DFT results

Task: estimate the r²SCAN result for a neutral As monovacancy (site 1 of 2) in Y8SiAs4S3 (R-3m) (32-atom supercell, elemental reference states).
Answer: defect formation enthalpy ΔH_f 4.09 eV

Q: What does GGA-PBEsol give for a neutral Ba monovacancy (12-fold site) in Ba6RhSb2 (P31m) (27-atom supercell, elemental reference states)?
A: The defect formation enthalpy ΔH_f is 0.58 eV.

Task: estimate the PET-OMat-S (machine-learned potential) result for neutral antisite Co on the Ti sublattice (site 2 of 2) in ordered TiIrCoGa0.5Al0.5 (P-4m2) (32-atom supercell, elemental reference states).
Answer: defect formation enthalpy ΔH_f 2.13 eV

Task: estimate the HSE result for a neutral Ga monovacancy in BiGaSe3 (P-1) (30-atom supercell, elemental reference states) (remark: doubtful: it includes the strain energy of another functional's geometry).
Answer: defect formation enthalpy ΔH_f 3.36 eV

Task: estimate the SOGGA result for neutral H at an interstitial site in Ba3Ga2 (P4/mbm) (40-site supercell, μ_Ba at the Ba-rich limit) (remark: doubtful: it includes the strain energy of another functional's geometry).
Answer: defect formation enthalpy ΔH_f -0.75 eV

Q: What does GGA-PBEsol give for a neutral Na monovacancy (site 2 of 2) in RbNa2AcI6 (R3) (30-atom supercell, elemental reference states)?
A: The defect formation enthalpy ΔH_f is 3.63 eV.

Q: What does r²SCAN give for neutral O at an interstitial site in Sr2AgGeSi2 (Fmmm) (24-atom supercell, elemental reference states)?
A: The defect formation enthalpy ΔH_f is -3.48 eV.

Task: estimate the rev-vdW-DF2 result for neutral antisite Au on the Sn sublattice in Pd9AuSn2 (P4/mmm) (24-atom supercell, elemental reference states) (remark: doubtful: it includes the strain energy of another functional's geometry).
Answer: defect formation enthalpy ΔH_f 0.90 eV

Q: What does MS2 give for a neutral Zr monovacancy (13-fold site) in Zr4RuPd (P4/mmm) (24-atom supercell, elemental reference states) (remark: doubtful: it includes the strain energy of another functional's geometry)?
A: The defect formation enthalpy ΔH_f is 4.10 eV.

Task: estimate the HSE result for a neutral As monovacancy (site 3 of 4) in Al3As2Sb (Pm) (48-atom supercell, elemental reference states).
Answer: defect formation enthalpy ΔH_f 4.52 eV

Q: What does MACE-MPA-0 (machine-learned potential) give for neutral antisite Ba on the Mg sublattice in Ba2SrMgO (P4/mmm) (30-atom supercell, elemental reference states)?
A: The defect formation enthalpy ΔH_f is 1.11 eV.

Task: estimate the SevenNet-l3i5 (machine-learned potential) result for a neutral Hg monovacancy in Ba2HgSb2 (Cmc21) (30-atom supercell, elemental reference states).
Answer: defect formation enthalpy ΔH_f 0.60 eV

Q: What does SevenNet-0 (machine-learned potential) give for neutral antisite N on the Cl sublattice in BaN3Cl (P21/m) (30-atom supercell, elemental reference states)?
A: The defect formation enthalpy ΔH_f is 6.39 eV.

Q: What does PET-OMAD-S (machine-learned potential) give for neutral antisite Hg on the Si sublattice in Hg2SiTe4 (I-42m) (35-atom supercell, elemental reference states)?
A: The defect formation enthalpy ΔH_f is 0.67 eV.

Task: estimate the AM05 result for a neutral Zr vacancy in ZrRuP (P31m) (27-atom cell, from the pure elements) (remark: doubtful: it includes the strain energy of another functional's geometry).
Answer: defect formation enthalpy ΔH_f 3.65 eV

Task: estimate the r²SCAN result for a neutral Y monovacancy (14-fold site) in Y5AgCu2 (I4/mcm) (32-atom supercell, elemental reference states).
Answer: defect formation enthalpy ΔH_f 1.11 eV

Q: What does r²SCAN give for a neutral P-on-Ga antisite (site 1 of 4) in Ga6PAs5 (R3) (24-atom cell, from the pure elements)?
A: The defect formation enthalpy ΔH_f is 2.82 eV.

Task: estimate the r2SCAN+rVV10 result for neutral B at an interstitial site in Sr3NiAg (P-1) (30-atom supercell, elemental reference states).
Answer: defect formation enthalpy ΔH_f -0.21 eV

Task: estimate the r²SCAN result for neutral antisite Y on the Sc sublattice (site 2 of 5) in YSc5InN7 (R3m) (42-atom supercell, elemental reference states).
Answer: defect formation enthalpy ΔH_f 0.76 eV

Task: estimate the SevenNet-0 (machine-learned potential) result for neutral antisite Zn on the Cd sublattice (site 1 of 6) in Cd6ZnS2Se5 (R3m) (42-atom supercell, elemental reference states).
Answer: defect formation enthalpy ΔH_f -0.17 eV

Q: What does r²SCAN give for a neutral C monovacancy (site 1 of 2) in Zr8C3N2 (C2/m) (26-atom supercell, elemental reference states)?
A: The defect formation enthalpy ΔH_f is 2.70 eV.

Task: estimate the GGA-PBEsol result for a neutral Cr monovacancy (8-fold site) in Cr8Rh (I4/mmm) (27-site supercell, μ_Rh at the Rh-rich limit).
Answer: defect formation enthalpy ΔH_f 1.93 eV

Q: What does GGA-PBEsol give for neutral antisite Ge on the Te sublattice in UGeTe (I4/mmm) (30-atom supercell, elemental reference states)?
A: The defect formation enthalpy ΔH_f is 1.31 eV.

Q: What does HSE give for a neutral O monovacancy (1-fold site) in RuCu2O5 (C2/m) (32-atom supercell, elemental reference states) (remark: doubtful: it includes the strain energy of another functional's geometry)?
A: The defect formation enthalpy ΔH_f is 1.34 eV.